| crystal | symmetry | theory | result |
|---|---|---|---|
| La4IrAsTe2 | P2/m | r2SCAN+rVV10 | magnetisation 0.024 T; spin polarisation at Fermi level 14 % |
| Cu2HfS3 | P21/m | DFT-r2SCAN | energy above hull 0.0 meV/atom; cohesive energy 4.86 eV/atom; density 5.84 g/cm³; formation energy with spin-orbit coupling -1.023 eV/atom |